First-principles data

[rev-vdW-DF2] α-cristobalite SiO2(101) with 4.9 single silanols per nm², band of the Si-O stretch of OH bonded to Si and Ta (mixed with the Si-O stretch of OH bonded to Si; one mode per cell) at the reacting site before the step Ta-O-H* + HfCl4 → Ta-O-HfCl3* + HCl (earlier: TaCl5 binds at O-H and loses Cl as HCl, then H2O replaces the grafted group's Cl with OH, releasing HCl (four times)), 1.6 nm² cell: mean length of the stretching bonds = 1.656 Å
[r²SCAN+rVV10] a-InGaZnO4 (6.9 OH/nm²), band of the Ga-O stretch of OH bonded to Ga (the lower in wavenumber of 2 such; one mode per cell) at the reacting site before the step O-H* + O-AlCl2* → (O)2AlCl* + HCl (earlier: AlCl3 monomer binds at O-H and loses Cl as HCl), slab model with a cell area of 1.2 nm² (remark: one small patch, and a learned potential made the glass; other bonds also changed, which the equation doesn't show): mean length of the stretching bonds = 1.818 Å, Cartesian force constant between the bond's two atoms (along the bond) = 16.8 eV/Å²
[r²SCAN+rVV10] clean Ru(0001), band of the Ru-C stretch of CH3 bonded to Al and Ru (mixed with the Al-C stretch of CH3 bonded to Al and Ru; one mode per cell) at the reacting site after the step AlMe3 → AlMe2* + Me*, slab model with a cell area of 1.0 nm² (remark: the product may have lower forms): mean length of the stretching bonds = 2.284 Å, Cartesian force constant between the bond's two atoms (along the bond) = 3.5 eV/Å², share of the named motion in the band = 60 %
[rev-vdW-DF2] bare hexagonal La2O3(0001), band of the antisymmetric C-H stretch of CH3 bonded to Si (the lower in wavenumber of 2 such; 5 modes per cell) at the reacting site after the step SiMe3(NMe2) → SiMe3* + NMe2*, slab model with a cell area of 1.2 nm² (remark: the product may have lower forms): mean length of the stretching bonds = 1.105 Å